Y2O2Te in C2/c by DFT-r2SCAN -> cell volume per atom 19.4 Å3/atom